{"formula": "RbCdAs", "sg": "P6₃/mmc, #194", "xc": "r2SCAN meta-GGA", "magnetic moment [μB/atom]": 0.00}
{"formula": "MgB₂C₂", "sg": "P222₁, #17", "xc": "DFT (PBEsol)", "magnetic moment [μB/atom]": 0.00}
{"formula": "ScNbCoAl₃", "sg": "P6₃mc, #186", "xc": "r2SCAN meta-GGA", "magnetic moment [μB/atom]": 0.48}
{"formula": "Fe₃Ga₂", "sg": "R-3m, #166", "xc": "r2SCAN meta-GGA", "magnetic moment [μB/atom]": 1.50}
{"formula": "NaNi2ScO6", "sg": "C2/m", "xc": "r²SCAN+U+rVV10", "magnetic moment [μB/atom]": 0.00}
{"formula": "CaZn₂Sb₂", "sg": "P-3m1, #164", "xc": "HSEsol", "magnetic moment [μB/atom]": 0.00}
{"formula": "NaTl₄In₅Se₁₀", "sg": "I4/m, #87", "xc": "r²SCAN+rVV10", "magnetic moment [μB/atom]": 0.00}
{"formula": "Cd₂GeS₄", "sg": "I-42m, #121", "xc": "HSE06+D3", "magnetic moment [μB/atom]": 0.00}